ordered Ga0.625Al0.375As (space group Amm2, #38)
functional: TPSS
remark: doubtful: it includes the strain energy of another functional's geometry
formation energy: -0.4 eV per atom

CsIn2ClBr2 (space group I4/mmm, #139)
functional: r²SCAN
formation energy: -1.3 eV per atom

Ag3CuCl4 (space group I-42m, #121)
functional: PET-OMat-S (machine-learned potential)
formation energy: -0.6 eV per atom

GaAlSe3 (space group Cmc21, #36)
functional: HSE06+D3(BJ)
formation energy: -0.8 eV per atom

Zr2Ge (space group I4/mcm, #140)
functional: LDA
formation energy: -0.8 eV per atom

Cd6SeTe5 (space group P-4m2)
functional: HSE
remark: doubtful: it includes the strain energy of another functional's geometry
formation energy: -0.6 eV per atom

CaCuSn (space group P4/nmm, #129)
functional: GGA-PBEsol
formation energy: -0.5 eV per atom

BaSc2O2 (space group I4/mmm, #139)
functional: r²SCAN
formation energy: -2.4 eV per atom

La2Ga2TeSe3 (space group Pm, #6)
functional: vdW-DF2
formation energy: -1.4 eV per atom

CuAuSn (space group F-43m, #216)
functional: HSE
formation energy: 0.0 eV per atom

MoCu3 (space group Fm-3m, #225)
functional: SevenNet-0 (machine-learned potential)
formation energy: 0.3 eV per atom

SrCa3Ag6In2 (space group R3m, #160)
functional: N12
formation energy: -0.2 eV per atom